Calculated properties

We ran r2SCAN on the rearranged defect that replaces one Si with N in PdSi (palladium monosilicide) (space group #62) (remark: not checked against measurements; may depend on the cell's size) and found that its formation energy relative to that of off-center N on Si's site is -0.59 eV.